Computed values

[r²SCAN] Si in #227, under (110)[1-10] shear, all other stress components relaxed: volume strain εV under 1.4% applied shear strain = 0.0 %, volume strain εV under 3.5% applied shear strain = 0.0 %, volume strain εV under 7% applied shear strain = -0.1 %, volume strain εV under 10.5% applied shear strain = -0.3 %, volume strain εV under 14% applied shear strain = -0.5 %, volume strain εV under 17.5% applied shear strain = -0.9 %